CoNiSi4 (C2/m), (100) surface, 12.3 Å film by GGA-PBEsol => work function 4.93 eV